DFT (PBE) predicts that Zn2K in Fd-3m (remark: doubtful) has a density of states within about 0.2 eV of the Fermi level of 0.539 states/eV per atom.
GW (G₀W₀@PBE) predicts that ordered KTa0.5Nb0.5O3 in P4mm (+1.5% uniaxial strain along [100]) has a calculated smallest direct gap of 3.462 eV.
DFT (LDA) gives Sn3Ge8C in Pm a density of states within about 0.4 eV of the Fermi level of 0.148 states/eV per atom.
PBE+U predicts that Ni9Co3Eu2As7 in P-6 has a net moment of 0.00 μB per atom.